{"compound": "FeSi-type PdAl", "system": "(100) surface plane", "method": "RPBE", "remark": "on (100), nearest to Pd", "dissociative adsorption barrier of gas-phase H2 (RPBE) [eV]": 0.53, "transition-state energy ETS for dissociative adsorption of H2 with the RPBE functional [eV]": 0.53, "RPBE energy of H2 fragments coadsorbed on neighboring sites [eV]": 0.18}